Task: estimate the HSE06 result for near-interfacial V_O in an amorphous La2O3/SiO2 bilayer, both layers amorphous (3.1 Å from interface 1 in a-La2O3, coordinated by 4 La) (remark: one site in one model; a charge may be bound only by the small cell; this method missed its lab check).
Answer: effective correlation energy U for defect charge q = 0 0.25 eV